Computed values

Calculations on the surface reaction CF₃C(O)CC(O)O_ads → CF₃C(O)CCO_ads + O_ads on single-crystal Cu(111) with harmonic transition-state theory on rev-vdW-DF2 (remark: this method missed its lab check on barriers) yield a decadic logarithm of the forward rate coefficient in s⁻¹ at 200 °C of 7.5, a decadic logarithm of the forward rate coefficient in s⁻¹ at 300 °C of 8.5, a decadic logarithm of the forward rate coefficient in s⁻¹ at 400 °C of 9.2 and a log10 of the site-normalized backward rate constant in s⁻¹ at unit coverages, 300 °C of 9.4.
With HSE, we obtain for interstitial O next to interstitial O in alpha-Al2O3 (R-3c) (charge +2, spin 1, about C1 symmetry, nucleus: O with 4 Al at 1.87 to 1.99 Å, 2.41 Å from the atom with the most spin) a ¹⁷O HFC principal value A_ii (lowest in magnitude) of -0.25 MHz, a ¹⁷O principal hyperfine coupling constant (middle by magnitude) of -0.29 MHz, a ¹⁷O HFC principal value A_ii (greatest in magnitude) of -18.7 MHz and an A_iso^core(¹⁷O) of 4.96 MHz.